Calculated properties

Within LAK on r2SCAN+rVV10 geometries, Re-doped 2H-WSe₂ (P63/mmc) with 2% of W sites substituted (3.2×10²⁰ cm⁻³) (bulk layered crystal, periodic array of neutral dopants, at the undoped r2SCAN+rVV10 lattice, site symmetry mm2, no spin-orbit coupling) (remark: not checked against measurements; another form is close in energy, and other methods may prefer it) is found to have an energy of the conduction valley at 0.25 of the way from K to H relative to the band edge in the undoped host of 0.260 eV, a doping-induced change in the energy of the conduction valley at 0.25 of the way along K→H relative to the CBM of -0.021 eV, an energy separation of the K valence valley below the VBM in the pristine host of 0.223 eV and a shift on doping of the K hole-valley depth below the valence band maximum of -0.008 eV.
planar-constrained hexagonal h-ZnO with 8.33% of the cations replaced by Be (clamped to the wurtzite phase's (0001) plane at -1% biaxial strain, one quasi-random Zn44Be4O48 cell) was studied in r2SCAN meta-GGA (remark: not checked against measurements), where its lattice parameter a equals 3.156 angstrom and its lattice constant c equals 5.141 angstrom.
A Hf substitutional on W in trigonal W₂C (ditungsten carbide) (P3̄1m, No. 162) was studied in optB86b-vdW on r2SCAN geometries (remark: not checked against measurements), where its dissolution energy of Hf with elemental bulk Hf and W as reference states equals -1.41 eV.
Within r2SCAN-D4//rev-vdW-DF2, solid Cu(C5H2F7N2)2 (C5H2F7N2 has SMILES N=C(C(F)=C([NH-])C(F)(F)F)C(F)(F)F) (molecular crystal, space group P42/n, 4 formula units per primitive cell) (remark: the same calculation in rev-vdW-DF2 missed its lab check on differences between like compounds) is found to have a static energy of sublimation ΔE_sub, phonons and molecular vibrations excluded of 119.1 kJ mol⁻¹, a ΔH_subl at T = 298 K of 114.5 kJ mol⁻¹ and a D4 dispersion contribution to the static sublimation energy of 68.9 kJ mol⁻¹.
Within B3LYP-D4/C-PCM, the cleavage of the Ge–Si bond by HF in water for the GeH₂(SiH₃)-SiH₃ cluster model of SiGe (6 further explicit waters, etchant at 1 mol/L, direct path with no adduct) (remark: this method missed its lab check; ωB97M-V's barriers for Ge and SiGe are far above those from measured etch rates) is found to have an increase in Gibbs energy at 25 °C across the pair of points setting the barrier in ωB97M-V of 178.2 kJ mol⁻¹.
A top Hf atom (originally bonded to 4 O and 3 Cl) carrying 2 OH (the surface has 2 Cl fewer) on chlorinated monoclinic HfO2(-111), with 9.2 Cl per nm² (1.31 nm² cell) was studied in r2SCAN+rVV10 (remark: a state may be metastable; includes the strain of a crowded layer), where its QTAIM charge of the Hf atom equals 2.71 e, its total net charge on the ligands (Bader) equals -1.35 e, its outward displacement of the Hf atom equals 0.18 angstrom, its shortest Hf-surface bond distance, d_min equals 2.06 angstrom and its number of bonds still linking the Hf atom to the surface equals 4.
Within binary-encounter-Bethe (BEB) theory on G0W0 levels//ωB97X-D3(BJ), gaseous BMe2(OH) (name: hydroxydimethylborane) (remark: not checked against measurements) is found to have a total cross section for ionization by electron impact at 12 eV of 0.0717 Å², a total cross section for ionization by electron impact at 15 eV of 0.784 Å², a total cross section for ionization by electron impact at 20 eV of 3.08 Å², a total cross section for ionization by electron impact at 30 eV of 6.48 Å², a total cross section for ionization by electron impact at 50 eV of 9.37 Å² and a total cross section for ionization by electron impact at 70 eV of 10.1 Å².
Within RPBE//r2SCAN+rVV10, the removal of one surface atom as NH3(g) on NH₂/NH₃-terminated AlN(0001) (3:1, one ligand on every top Al) after HCl adsorption at 2.0 nm⁻² (1.00 nm² cell) (remark: not checked against measurements; a rebuilt layer, which a real surface needn't reach; an upper bound; the polar slab has an unscreened field) is found to have a minimum removal energy over the sites sampled, any ligands coming from the surface of 0.31 eV.
Rh migration by the vacancy mechanism in W (Im-3m) (on W's site, paired with a vacancy of W) was studied in r2SCAN meta-GGA, where its net atomic charge of Rh from Bader analysis, lowest-energy state equals -0.82 e, its local magnetic moment on Rh in the most stable configuration equals 0 Bohr magnetons, its defect-induced volume change upon relaxation, lowest-energy state equals -7.2 Å³ and its shortest Rh-W distance in the lowest-energy state equals 2.74 angstrom.
cubic BAs (boron arsenide) (F4̄3m, No. 216) (under a constant hydrostatic pressure of 4 GPa, in tension along [111], other stresses relaxed, stress and strain counted from the hydrostatic state) was studied in r2SCAN meta-GGA, where its interatomic distance of the most elongated B-As neighbor pair at 0% strain in tension equals 2.054 angstrom, its interatomic distance of the most elongated B-As neighbor pair at 1% strain in tension equals 2.069 angstrom, its interatomic distance of the most elongated B-As neighbor pair at 2.5% strain in tension equals 2.094 angstrom, its interatomic distance of the most elongated B-As neighbor pair at 5% strain in tension equals 2.138 angstrom, its interatomic distance of the most elongated B-As neighbor pair at 7.5% strain in tension equals 2.188 angstrom and its interatomic distance of the most elongated B-As neighbor pair at 10% strain in tension equals 2.245 angstrom.
Within rev-vdW-DF2, an interstitial N atom just below the stepped (321) surface of molybdenum (the most weakly bound atom of an adsorbed layer of 10.8 N atoms/nm² (6 per cell), with the others left on the surface, most stable site up to 2.15 Å deep) (remark: metastable, as a structure with another adatom moved lies lower) is found to have a Δz of N from the topmost clean-surface atoms (positive outward) of -2.62 angstrom, a nearest-neighbor N–Mo distance of 1.99 angstrom, a distance between N and its nearest N neighbour in the adsorbed layer of 3.61 angstrom and a q_Bader(N) of -1.44 e.
An O atom (of a hydroxyl; neighbours Zn at 2.08 Å (which has 4 O), Zn at 2.08 Å (4 O), In at 2.17 Å (6 O); H at 0.987 Å; 0.99 Å from the defect) at interstitial H (charge +1; as a hydroxyl; nearest metals Zn at 2.5 Å, Zn at 2.5 Å, In at 2.6 Å, In at 2.7 Å and In at 2.8 Å) in a-In–Ga–Zn–O with cation ratio In:Ga:Zn = 1:3:2 was studied in LAK with a full core hole on r2SCAN geometries (remark: such values missed their lab check; a learned potential made the glass), where its O K-edge XANES onset shift (same atom, with defect minus without) equals 2.36 eV and its shift of the intensity-weighted mean energy of the O K-edge absorption vs. the same atom with the defect absent equals 1.02 eV.
The (111) surface of TiN (Fm-3m) (17.1 Å slab, with a stepped cut in a cell of 5.98 × 5.98 Å at 60°) was studied in r2SCAN meta-GGA (remark: r2SCAN probably overstates the clean faces' magnetism), where its work function Φ (the higher of its 2 distinct values) equals 5.38 eV.
a 2-atom Mg cluster on bare θ-TaN(0001), ending in Ta (lowest form found, unreacted with the surface) was studied in DFT (PBEsol) (remark: the same calculation in r2SCAN+rVV10 missed its lab check), where its −E_form per atom of the adsorbed cluster, relative to isolated adatoms (positive = stable) equals -0.07 eV, its adatom detachment energy (one atom, final state an isolated adatom) equals -0.14 eV, its formation energy per metal atom (reference: bulk metal) equals -0.63 eV and its average binding energy per atom of the supported cluster, free-atom reference (positive = bound) equals 2.34 eV.
Within HSE06 ΔSCF on r2SCAN+rVV10 geometries, an O atom (bonded to H and C, and to In of the surface; donating an H bond to O) of intact adsorbed EtOH on clean bixbyite In₂O₃(111) surface (coverage 0.56 per nm²) is found to have an O 1s core ionization energy (relative to the vacuum level of the surface with no adsorbate, calibrated using one experimental peak) of 538.04 eV and an O 1s binding energy shift relative to the substrate peak of 3.14 eV.
Within HSE06 hybrid DFT, a substitutional Au dopant complexed with a F interstitial in Si (silicon) (in its lowest form at each charge) is found to have a relaxation volume for q = -1, E_F at the VBM of 16.0 Å³, a defect relaxation volume in charge state -1 at E_F = E_CBM of 18.8 Å³, a lowest (most negative or least positive) strain derivative of the formation energy among defect orientations, (001) biaxial tension, charge state -1, Fermi level at the valence band maximum of -126 meV/%, a (dE_f/dε_∥)_max over orientations, (001) biaxial strain, tension positive, q = -1, E_F = E_VBM of -122 meV/%, a strain derivative of the defect formation energy for uniaxial stress along [110] (tensile strain positive), charge state -1, E_F at the VBM, minimum over defect orientations of -123 meV/% and an upper limit over orientations of the formation energy vs. tensile strain slope, uniaxial stress along [110], charge -1, Fermi energy at the valence band edge of 10 meV/%.